1. GaO (space group Pnnm): r2SCAN+rVV10, quasi-harmonic to first order mean Grüneisen parameter at 300 K by r2SCAN 0.43, thermal pressure coefficient at 300 K by r2SCAN 0.98 MPa/K